DFT results

With transition-state theory on r2SCAN+rVV10, we obtain for the reaction O-H* + Hf(NMe2)4 → O-Hf(NMe2)3* + HNMe2 (Hf(NMe2)4 = tetrakis(dimethylamido)hafnium) at a full inhibitor layer of butyl(dimethylamino)dimethylsilane (bound by SiMe2(nBu)(NMe2) + H* → SiC6H15* + C2H7N; 2.5 per nm²) on amorphous HfO2 with 6.7 OH per nm² (1.19 nm² cell, gas at 10 Pa) (remark: not checked against measurements; a surface atom is drawn up, over an unknown barrier; an unconfirmed saddle; one patch of a glass that a learned potential made; the separated products may be too high; with estimated vibrations) a log10 of the net turnover frequency in s⁻¹ at 150 °C, neglecting competing reactions of -29.7, a log10 of the net turnover frequency in s⁻¹ at 250 °C, neglecting competing reactions of -25.0 and a log10 of the net turnover frequency in s⁻¹ at 350 °C, neglecting competing reactions of -21.9.
With transition-state theory on r2SCAN+rVV10, we obtain for the reaction Ru(tmm)(CO)3 → C7H5O3Ru* + H* (by C-H scission; Ru(tmm)(CO)3 = tricarbonyl(trimethylenemethane)ruthenium) at a full inhibitor layer of acetylacetone (enol) (bound by Hacac → C5H7O2* + ½ H2; 2.7 per nm²) on clean (110) facet of W (surface cell area 1.48 nm², p = 10 Pa) (remark: not checked against measurements; an unconfirmed saddle; assumes that the H is carried off; the top may be a constrained point on the way into the layer; with estimated vibrations) a log10 of the net turnover frequency in s⁻¹ at 150 °C, neglecting competing reactions of -24.8, a log10 of the net turnover frequency in s⁻¹ at 250 °C, neglecting competing reactions of -20.7 and a log10 of the net turnover frequency in s⁻¹ at 350 °C, neglecting competing reactions of -17.9.